[PBE+D3(BJ)] 3R-MoS2, 2D sheet, 4-layer (remark: doubtful): electron affinity = 4.17 eV; vs experimental value: MoS2 (P63/mmc): electron affinity = 4 eV
[LDA] wurtzite BP (10-10), 8.3-Å-thick slab: electron affinity = 4.69 eV
[PBE] PbBr2 [R-3m, rhombohedral], 2D sheet, 2-layer: electron affinity = 4.45 eV
[revPBE+D3(BJ)] β-InGaO3 (100), 6.5-Å-thick slab: electron affinity = 4.84 eV